First-principles data

[ωB97X-D3(BJ)] an intermediate of the gas-phase ligand exchange PtH(CH3)(CO)2 + SiH4 → PtH2(CO)2 + SiH3CH3, singlet, whose only reacting bonds are the old Pt-C and the new Pt-H: H-Si Mayer bond order (extra bond between the reactants) = 0.13, q_Hirshfeld (first reactant fragment) = 0.19 e